1. La2GaAl2Ge (#187), (11-20) surface, slab thickness = 4.3 Å: r2SCAN+SOC mean density of states in a window of roughly ±0.2 eV centred on EF 0.829 states/eV per atom
2. ordered Sn0.4Ge0.6 (#8), neutral V_Sn (site 4 of 4), 30-atom simulation cell: r2SCAN+D3(BJ) mean density of states in a window of roughly ±0.4 eV centred on EF 0.239 states/eV per atom
3. La3Co2Sn7 (#10), neutral Sn_Co, 24-atom simulation cell: r²SCAN average nearest-neighbor outward relaxation at the defect site 0.248 Å, maximum host-atom displacement 0.552 Å
4. Hf2ZrS4Se2 (#8), nanosheet, 1L: HISS+SOC ionization potential (IP) 6.79 eV
5. B2 NpAs, (110) surface, slab thickness = 9.7 Å: GGA-PBEsol nearest-neighbor distance averaged over all atoms 2.932 Å, distance between the top and bottom atomic planes of the slab 7.630 Å, closest atom–atom distance 2.880 Å
6. CoNbGe2 (#129), (100) surface, slab thickness = 7.4 Å: LDA WF 4.72 eV
7. Ca2Pd3Sb (#194), In_Sb, substituted fraction x = 1/6: r2SCAN+SOC (remark: doubtful: it includes the strain energy of another functional's geometry) energy of substitution 0.56 eV
8. HfVCo4 (#216), neutral v_Hf, 24-atom simulation cell: r²SCAN (remark: doubtful) net magnetic moment of the simulation cell (spin only) 29.75 μ_B
9. Sr2Pt2GaAl (#72): GGA-PBEsol (remark: without LO-TO splitting) highest phonon wavenumber at q = 0 (without LO–TO splitting) 305 1/cm
10. MgTl2SiSe4 (I-42m), (100) surface, 7.9 Å film: LAK ionization potential (IP) 6.11 eV
11. Ru2CoNiAl4 (#123), Pd_Ru (site 1 of 2), substituted fraction x = 1/8: HSE mean density of states in a window of roughly ±0.4 eV centred on EF 0.160 states/eV per atom
12. Mg3Zn2Sn (P4/mmm), (110) surface, 7.0 Å film: r²SCAN specific surface energy 0.66 J m-2